Simulation summary

With HSE06 ΔSCF on r²SCAN+rVV10 geometries, we obtain for a surface O atom (bonded to 2 Zr, and to Si of the adsorbate; 0.1 Å above the adsorbate-free surface's top heavy atom) beside reacted SiBr4 (split into Br3Si (on O and Zr) and Br (on Zr)) on pristine (-111) facet of m-ZrO$_{2}$ (coverage 0.75 per nm²) (remark: its lab check passed, but had no case like this; other products may be lower) an O 1s core ionization energy (relative to the vacuum level of the surface with no adsorbate, calibrated using one experimental peak) of 536.69 eV and a ΔE$_{B}$(O 1s) relative to the substrate line of 1.51 eV.
With r²SCAN ΔSCF on r²SCAN+rVV10 geometries, we obtain for a surface O atom (bonded to H and Hf, and to Cr of the adsorbate; accepting an H bond from O; 0.1 Å above the adsorbate-free surface's top heavy atom) beside the adsorbed product of the step Cr(CO)6 → Cr(CO)5* + CO on (-111)-oriented monoclinic HfO$_{2}$ after surface hydroxylation (2.3 × 10¹⁴ terminal and 2.3 × 10¹⁴ bridging OH groups/cm²) (coverage 0.76 per nm²) (remark: its lab check passed, but had no case like this; the product may have lower forms) an O 1s core ionization energy (relative to the vacuum level of the surface with no adsorbate, calibrated using one experimental peak) of 536.49 eV, a ΔE$_{B}$(O 1s) relative to the substrate line of 1.28 eV, an initial-state term of ΔE$_{B}$(O 1s) relative to the substrate line of 0.59 eV and a final-state component of the O 1s CLS (referenced to the substrate line) of 0.69 eV.
Calculations on an O atom (bonded to C and Hf, and to Si of the surface) of intact adsorbed Hf(MeCp)2Me(OMe) on F-terminated amorphous SiO$_{2}$ (4.1 F nm⁻²) (coverage 0.69 per nm²) with PBEsol ΔSCF on r²SCAN+rVV10 geometries (remark: its lab check passed, but had no case like this; one small patch, and a learned potential made the glass; the surface is metastable, as it has a lower form; partly dissociated, with a bond stretched by over 18%) yield an O 1s core ionization energy (relative to the vacuum level of the surface with no adsorbate, calibrated using one experimental peak) of 538.66 eV and a ΔE$_{B}$(O 1s) relative to the substrate line of -0.11 eV.
With r²SCAN ΔSCF on r²SCAN+rVV10 geometries, we obtain for a surface O atom (bonded to H and 2 Al, and to Ta of the adsorbate; donating 2 H bonds to O; level with the adsorbate-free surface's top heavy atom) beside the adsorbed product of the step O-H* + O-TaCl4* → (O)2TaCl3* + HCl (earlier: TaCl5 binds at O-H and loses Cl as HCl) on hydroxylated α-Al$_{2}$O$_{3}$(0001) slab carrying 15.3 bridging OH groups per square nanometer of surface (coverage 0.73 per nm²) (remark: its lab check passed, but had no case like this; the product may have lower forms) an O 1s core ionization energy (relative to the vacuum level of the surface with no adsorbate, calibrated using one experimental peak) of 536.22 eV, a ΔE$_{B}$(O 1s) relative to the substrate line of 1.98 eV, an initial-state term of ΔE$_{B}$(O 1s) relative to the substrate line of 1.67 eV and a final-state component of the O 1s CLS (referenced to the substrate line) of 0.31 eV.
With HSE06 ΔSCF on r²SCAN+rVV10 geometries, we obtain for a surface O atom (bonded to 2 Ti, and to Ti of the adsorbate; 0.8 Å below the adsorbate-free surface's top heavy atom) beside intact adsorbed TiCl4 on hydroxylated (001) surface of anatase TiO$_{2}$ with 4.7 terminal OH groups per nm² (coverage 0.78 per nm²) (remark: its lab check passed, but had no case like this; the real surface's full reconstruction is left out; a bond of the surface opens) an O 1s core ionization energy (relative to the vacuum level of the surface with no adsorbate, calibrated using one experimental peak) of 536.38 eV and a ΔE$_{B}$(O 1s) relative to the substrate line of 0.62 eV.